DFT results

Crystal & Space group & System & Method & Remark & Result \\
\hline
LuFeNSe & P4/mmm & - & PBEsol & not the ground state & electronic density of states near the Fermi level (within about 0.2 eV) 0.991 states/eV per atom; average v_F 2.476 10⁵ m/s; DOS spin polarization near E_F -67.79 %; G_H 59.54 GPa; Hill Young's modulus E_H 152.5 GPa; elastic modulus C11 274.7 GPa \\
CaPt2AlSi & P4/nmm & - & PET-MAD-S 1.6 (machine-learned potential) & - & lowest zone-center optical phonon frequency (negative if imaginary) 53.74 cm^-1 \\
GaRhV3Te8 & R3m, no. 160 & - & r²SCAN & doubtful: it includes the strain energy of another functional's geometry & formation energy per atom -0.4 eV per atom \\
C3H9In & P42/n & at 3 GPa & PET-OMat-S+D3(BJ) (machine-learned potential) & without LO-TO splitting & highest optical phonon frequency at Γ 3139 cm^-1 \\
Ga3In3PAs5 & R3, no. 146 & - & MACE-MPA-0 (machine-learned potential) & - & elastic modulus C44 23.11 GPa; Poisson's ratio (Hill) 0.293; empirical-model Hv 3.959 GPa; v_L (polycrystal) 4.218 km s⁻¹; transverse sound velocity v_t of the polycrystalline aggregate 2.280 km s⁻¹; Debye temperature from elastic constants 254.7 K \\
RbCrS2O8 & P-3 & +2.4% shear strain between [0001] and [1-100] & r²SCAN & - & calculated band-gap energy 3.0 eV \\
Ni2MnTa & I4/mmm, no. 139 & keeping the TaMnPt2 lattice & PBEsol+DMFT & - & largest paramagnetic-state d-shell local moment at long times 2.844 μB; largest instantaneous d-shell moment m_inst 3.187 μB \\
Fe2NiSe4 & C2/m, no. 12 & under biaxial strain of -2.25% in the (001) plane & r²SCAN & - & electronic density of states near the Fermi level (within about 0.2 eV) 0.541 states/eV per atom; DOS spin polarization near E_F 4.78 %; largest on-site spin moment 2.798 μB; total energy per atom referenced to zero strain 6.523 meV/atom; direction-averaged in-plane stress σ_ip (positive for tension) -2.637 GPa \\
Al4NiTi & F222, no. 22 & - & r²SCAN+rVV10 & - & electronic density of states near the Fermi level (within about 0.2 eV) 0.718 states/eV per atom \\
Ti8Ru3Pd & P4/mmm & - & HSE03 & - & calculated band-gap energy 0.0 eV \\
Zn4Mg3Se7 & R3m, no. 160 & - & HSE06 & - & calculated min. direct gap 2.560 eV; harmonic average of the effective mass of holes over crystal directions 0.460 m₀ \\
BiCuO2 & P21/m, no. 11 & - & LDA & doubtful: it includes the strain energy of another functional's geometry & formation energy per atom -1.1 eV per atom \\
Sr3Mg2P4 & C2/m & +2% biaxial strain in the (100) plane, other dimensions held & r²SCAN0 & doubtful & calculated min. direct gap 1.427 eV \\
SnBePSb & Cc, no. 9 & - & PET-OMAD-S (machine-learned potential) & - & incompressibility 60 GPa \\
Hg2SSe & R3m, no. 160 & R3m ordering, 12% unlike pairs & PBEsol & - & formation energy per atom -0.2 eV per atom \\
Sb2S3 (antimony trisulfide) & - & two-dimensional (2D) nanosheet, uniaxial strain of -0.8% parallel to the shortest primitive vector & HSE06@PBE & - & CBM depth below vacuum 3.8 eV \\